Q: What does r2SCAN+rVV10 give for Mo(CO)6 adsorbed on a full inhibitor layer of isopropanol (bound by iPrOH → C3H7O* + ½ H2; 3.9 per nm²), less one molecule per cell, on bare Mo(110) (1.54 nm² cell)?
A: The shortest O–Mo distance between the molecule and the surface (O in the molecule, Mo in the surface) is 2.32 angstrom, the precursor Mo height above the top non-hydrogen atom of the undisturbed layer is 2.0 angstrom and the Q_Bader(adsorbate) is -0.28 e.